[PBEsol] Ti3VC4 (Pm-3m, No. 221) (remark: doubtful): energy of mixing from TiC and VC in the Fm-3m structure = 5.527 meV/atom